DFT results

Compound; Space group; Functional; Diffusion Monte Carlo cohesive energy [eV/atom]
ClOF; Cc, No. 9; diffusion Monte Carlo on cohesion (with LDA's fixed nodes); 1.75
Ca2Si; Fm-3m; diffusion Monte Carlo on cohesion (with LDA's fixed nodes); 3.22
3R-zirconium dichloride; -; diffusion Monte Carlo on cohesion (with LDA's fixed nodes); 4.87